| crystal | system | functional | remark | energy of the saddle point relative to the starting site (without zero-point energy) [eV] |
|---|---|---|---|---|
| inward diffusion of H at the Ru(0001) surface | the most weakly bound atom of an adsorbed layer of 15.7 H atoms/nm² (9 per cell), with the others left on the surface, from its most stable site up to 2.15 Å deep to that 2.15 to 4.3 Å deep | rev-vdW-DF2 | not checked against measurements; not the effective barrier, as the route passes a lower minimum that would trap the atom | 0.63 |
| outward diffusion of F at the Ni/Si-terminated NiSi(111) surface | axes b < a < c, the most weakly bound atom of an adsorbed layer of 10.4 F atoms/nm² (8 per cell), with the others left on the surface, from its most stable site 2.15 to 4.3 Å deep to that up to 2.15 Å deep | r2SCAN+rVV10 on rescaled rev-vdW-DF2 geometries | not checked against measurements; a host atom moved far off its site; the saddle leads to a state with a displaced host atom; not the effective barrier, as the route passes a lower minimum that would trap the atom | 0.96 |